DFT results

Calculations on rhombohedral ordered Ge0.2Si0.8 (#166) with PET-OMAD-S (machine-learned potential) yield a cell volume per atom of 20.5 Å3/atom. With SevenNet-0 (machine-learned potential), we obtain for tetragonal W2TaTi (#123) a cell volume per atom of 16.5 Å3/atom. With PET-MAD-S 1.6 (machine-learned potential), we obtain for tetragonal ScBSe3 (#119) (+3% biaxial strain in the (001) plane) a cell volume per atom of 21.6 Å3/atom. Calculations on monoclinic MoHfS5 (#6) (at 2.5 GPa) with DFT (PBE) yield a cell volume per atom of 23.5 Å3/atom.